DFT results

Ta40ScSb8Se8 (No. 5) by DFT-r2SCAN => crystal density 12.50 g/cm^3, energy above the lowest-energy combination of other phases 82 meV per atom, cohesive energy per atom 6.66 eV atom⁻¹, electronic DOS g(E_F) 0.59 per eV per atom
Pd5RhTe4 (P1) by DFT-r2SCAN => crystal density 8.96 g/cm^3, energy above the lowest-energy combination of other phases 18 meV per atom, cohesive energy per atom 3.87 eV atom⁻¹, electronic DOS g(E_F) 0.42 per eV per atom
In2CuAgTe2Se2 (No. 5) by r²SCAN+rVV10 => crystal density 5.91 g/cm^3, energy above the lowest-energy combination of other phases 26 meV per atom, cohesive energy per atom 3.28 eV atom⁻¹
Sn9As6OS2 (P1) by DFT-r2SCAN => crystal density 5.70 g/cm^3, cohesive energy per atom 3.28 eV atom⁻¹, electronic DOS g(E_F) 0.186 per eV per atom
Ni2PbO3 (No. 129) by r²SCAN+U => crystal density 7.90 g/cm^3
Y2Ca3GeS4 (No. 12) by DFT-r2SCAN => crystal density 3.55 g/cm^3, energy above the lowest-energy combination of other phases 44 meV per atom, cohesive energy per atom 5.14 eV atom⁻¹, electronic DOS g(E_F) 0.03 per eV per atom
Ca2ZnGaAsO3 (P4/nmm) by DFT-r2SCAN => crystal density 4.89 g/cm^3, energy above the lowest-energy combination of other phases 57 meV per atom, cohesive energy per atom 4.56 eV atom⁻¹
TcIn22Sc8MnS48 (No. 146) by DFT-r2SCAN => crystal density 4.35 g/cm^3, cohesive energy per atom 4.03 eV atom⁻¹
GaZn23Ni34NaGe5 (No. 65) by DFT-r2SCAN => crystal density 8.78 g/cm^3, energy above the lowest-energy combination of other phases 54 meV per atom, cohesive energy per atom 3.57 eV atom⁻¹, electronic DOS g(E_F) 0.40 per eV per atom
Pt3W (No. 12) by DFT-r2SCAN => crystal density 20.98 g/cm^3, energy above the lowest-energy combination of other phases 28 meV per atom, cohesive energy per atom 6.53 eV atom⁻¹, electronic DOS g(E_F) 0.65 per eV per atom
Na3C6(BH4) (P-3m1), no spin by r²SCAN+rVV10 => crystal density 1.52 g/cm^3, cohesive energy per atom 4.82 eV atom⁻¹, electronic DOS g(E_F) 0.19 per eV per atom
SnThTe3 (No. 62) by r²SCAN+rVV10 => crystal density 6.23 g/cm^3, energy above the lowest-energy combination of other phases 60 meV per atom, cohesive energy per atom 4.34 eV atom⁻¹
palladium dioxide (PdO2) (No. 58) by r²SCAN+rVV10 => crystal density 7.00 g/cm^3, energy above the lowest-energy combination of other phases 24 meV per atom, cohesive energy per atom 3.86 eV atom⁻¹ [lab value: PdO2 (rutile, P42/mnm): density = 7.44 g/cm³ (powder, pycnometric)]
Ta10Mo7S2 (I4/mmm) by r²SCAN+rVV10 => crystal density 13.42 g/cm^3, energy above the lowest-energy combination of other phases 27 meV per atom, cohesive energy per atom 7.28 eV atom⁻¹, electronic DOS g(E_F) 0.59 per eV per atom
NaSiSe2 (No. 13) by DFT-r2SCAN => crystal density 3.38 g/cm^3, energy above the lowest-energy combination of other phases 23 meV per atom, cohesive energy per atom 3.55 eV atom⁻¹
Ga2Pt3K (No. 191) by DFT-r2SCAN => crystal density 11.51 g/cm^3, energy above the lowest-energy combination of other phases -45 meV per atom, cohesive energy per atom 4.56 eV atom⁻¹, electronic DOS g(E_F) 0.33 per eV per atom